VZr2SrN5 (space group Pnma)
functional: r²SCAN
calculated band gap: 0.53 eV

CsK4BaMg8Ga8(NO)F48·2H2O (space group P1)
functional: r²SCAN
calculated band gap: 1.82 eV